DFT results

Calculations on the reaction Mo(PhMe)2(g) + 28 N2O(g) → Mo(s) + 14 CO2(g) + 8 H2(g) + 28 N2(g) with optB88-vdW//rev-vdW-DF2 (remark: this method missed its lab check, putting depositions too far uphill) yield a reaction energy (electronic) of -65.77 eV, a Gibbs free energy change at 200 °C for gaseous reactants and products each at 1 bar of -82.56 eV, a Gibbs free energy change at 300 °C for gaseous reactants and products each at 1 bar of -85.52 eV and a Gibbs free energy change at 400 °C for gaseous reactants and products each at 1 bar of -88.54 eV.